Computed values

r2SCAN meta-GGA run on Mg2Au3Zn2 (Cmmm) finished: ε″ (interband, 0.5 eV) = 58, ε″ (interband, 0.75 eV) = 45, ε″ (interband, 1 eV) = 42, ε″ (interband, 1.25 eV) = 28, ε″ (interband, 1.5 eV) = 24, ε″ (interband, 2 eV) = 17
r2SCAN+rVV10 run on Ba6Pt2NBr3 (C2/m) finished: ε″ (interband, 0.5 eV) = 27, ε″ (interband, 0.75 eV) = 5.3, ε″ (interband, 1 eV) = 2.9, ε″ (interband, 1.25 eV) = 1.8, ε″ (interband, 1.5 eV) = 1.3, ε″ (interband, 2 eV) = 0.96
r2SCAN meta-GGA run on CePr3Pm2N6 (C2/m) finished: ε″ (interband, 3 eV) = 6.0, ε″ (interband, 5 eV) = 3.3
r2SCAN meta-GGA run on Sr2Cu4AlSi3 (P-4m2) finished: ε″ (interband, 0.5 eV) = 48, ε″ (interband, 0.75 eV) = 28, ε″ (interband, 1 eV) = 16, ε″ (interband, 1.25 eV) = 16, ε″ (interband, 1.5 eV) = 14, ε″ (interband, 2 eV) = 11
r2SCAN meta-GGA run on Ti6FeZn (I4/mmm) finished: ε″ (interband, 0.5 eV) = 69, ε″ (interband, 0.75 eV) = 59, ε″ (interband, 1 eV) = 43, ε″ (interband, 1.25 eV) = 36, ε″ (interband, 1.5 eV) = 28, ε″ (interband, 2 eV) = 20
r2SCAN meta-GGA run on MgGaSn2 (P4/mmm) finished: ε″ (interband, 3 eV) = 10, ε″ (interband, 5 eV) = 1.6
r2SCAN meta-GGA run on Ta5Ga2Sn (I4/mcm) finished: ε″ (interband, 3 eV) = 15, ε″ (interband, 5 eV) = 11
r2SCAN meta-GGA run on Ba3Ag4Sn2 (C2/m) finished: ε″ (interband, 3 eV) = 5.3, ε″ (interband, 5 eV) = 5.1
r2SCAN meta-GGA run on Y2IrSe (R-3m) finished: ε″ (interband, 0.5 eV) = 8.6, ε″ (interband, 0.75 eV) = 11, ε″ (interband, 1 eV) = 8.3, ε″ (interband, 1.25 eV) = 3.7, ε″ (interband, 1.5 eV) = 11, ε″ (interband, 2 eV) = 14
r2SCAN meta-GGA run on LuCo6Ge6 (P6/mmm) finished: ε″ (interband, 0.5 eV) = 74, ε″ (interband, 0.75 eV) = 51, ε″ (interband, 1 eV) = 38, ε″ (interband, 1.25 eV) = 28, ε″ (interband, 1.5 eV) = 24, ε″ (interband, 2 eV) = 15
r2SCAN meta-GGA run on Au5Sb (C2/m) finished: ε″ (interband, 0.5 eV) = 57, ε″ (interband, 0.75 eV) = 69, ε″ (interband, 1 eV) = 53, ε″ (interband, 1.25 eV) = 43, ε″ (interband, 1.5 eV) = 29, ε″ (interband, 2 eV) = 20
r2SCAN meta-GGA run on TiV2Fe3 (P4/mmm) finished: ε″ (interband, 3 eV) = 22, ε″ (interband, 5 eV) = 9.1
r2SCAN meta-GGA run on Ag2SnAsS4 (P1) finished: ε″ (interband, 3 eV) = 9.6, ε″ (interband, 5 eV) = 8.6
r2SCAN meta-GGA run on CaLaAu2Zn2 (P-3m1) finished: ε″ (interband, 0.5 eV) = 92, ε″ (interband, 0.75 eV) = 46, ε″ (interband, 1 eV) = 33, ε″ (interband, 1.25 eV) = 19, ε″ (interband, 1.5 eV) = 13, ε″ (interband, 2 eV) = 10
r2SCAN meta-GGA run on HfPd8Al2 (Immm) finished: ε″ (interband, 3 eV) = 16, ε″ (interband, 5 eV) = 6.7
r2SCAN meta-GGA run on BaCu2Ge2 (I4/mmm) finished: ε″ (interband, 0.5 eV) = 22, ε″ (interband, 0.75 eV) = 17, ε″ (interband, 1 eV) = 11, ε″ (interband, 1.25 eV) = 8.7, ε″ (interband, 1.5 eV) = 8.0, ε″ (interband, 2 eV) = 16
r2SCAN meta-GGA run on Ag3GaAl (Cmcm) finished: ε″ (interband, 3 eV) = 9.4, ε″ (interband, 5 eV) = 3.2
r2SCAN meta-GGA run on Ba2Zn17 (R-3m) finished: ε″ (interband, 3 eV) = 12, ε″ (interband, 5 eV) = 3.6
r2SCAN meta-GGA run on Mg4GaGe3 (Pmm2) finished: ε″ (interband, 3 eV) = 37, ε″ (interband, 5 eV) = 6.5
r2SCAN meta-GGA run on MgIr3B4 (Cmcm) finished: ε″ (interband, 3 eV) = 15, ε″ (interband, 5 eV) = 11
r2SCAN meta-GGA run on Y2In (P6_3/mmc) finished: ε″ (interband, 3 eV) = 11, ε″ (interband, 5 eV) = 5.8
r2SCAN meta-GGA run on CaScRh4 (F-43m) finished: ε″ (interband, 3 eV) = 11, ε″ (interband, 5 eV) = 6.2
r2SCAN+rVV10 run on Ba2PdBi5 (I4mm) finished: ε″ (interband, 3 eV) = 7.8, ε″ (interband, 5 eV) = 5.0
r2SCAN meta-GGA run on YHf2Rh2 (I4/mmm) finished: ε″ (interband, 3 eV) = 14, ε″ (interband, 5 eV) = 10
r2SCAN meta-GGA run on YScPd4Zn2 (R-3m) finished: ε″ (interband, 3 eV) = 9.0, ε″ (interband, 5 eV) = 7.2
r2SCAN meta-GGA run on Sr2Cu2ZnAl (Ibam) finished: ε″ (interband, 3 eV) = 5.5, ε″ (interband, 5 eV) = 3.5
r2SCAN meta-GGA run on NbNi4Ga (C2/m) finished: ε″ (interband, 0.5 eV) = 78, ε″ (interband, 0.75 eV) = 49, ε″ (interband, 1 eV) = 35, ε″ (interband, 1.25 eV) = 26, ε″ (interband, 1.5 eV) = 21, ε″ (interband, 2 eV) = 26
r2SCAN meta-GGA run on Ti2VZn (P4/mmm) finished: ε″ (interband, 0.5 eV) = 72, ε″ (interband, 0.75 eV) = 44, ε″ (interband, 1 eV) = 24, ε″ (interband, 1.25 eV) = 23, ε″ (interband, 1.5 eV) = 24, ε″ (interband, 2 eV) = 18
r2SCAN meta-GGA run on La3Pt2Ga4 (C2/m) finished: ε″ (interband, 3 eV) = 12, ε″ (interband, 5 eV) = 9.4
r2SCAN meta-GGA run on MgPdPtGa (F-43m) finished: ε″ (interband, 0.5 eV) = 55, ε″ (interband, 0.75 eV) = 21, ε″ (interband, 1 eV) = 7.4, ε″ (interband, 1.25 eV) = 3.9, ε″ (interband, 1.5 eV) = 3.6, ε″ (interband, 2 eV) = 5.2
r2SCAN meta-GGA run on La2Pt4Si3Sb (P-4m2) finished: ε″ (interband, 0.5 eV) = 65, ε″ (interband, 0.75 eV) = 32, ε″ (interband, 1 eV) = 23, ε″ (interband, 1.25 eV) = 19, ε″ (interband, 1.5 eV) = 15, ε″ (interband, 2 eV) = 15
r2SCAN meta-GGA run on La2Pt2Zn3 (C2/m) finished: ε″ (interband, 0.5 eV) = 48, ε″ (interband, 0.75 eV) = 40, ε″ (interband, 1 eV) = 37, ε″ (interband, 1.25 eV) = 31, ε″ (interband, 1.5 eV) = 23, ε″ (interband, 2 eV) = 18